DFT results

TaVMoO8, free-standing 2D crystal by SevenNet-0 (machine-learned potential) => alloy formation energy referenced to the corresponding V2MoO8 and Ta2MoO8 sheets 1.250 meV atom⁻¹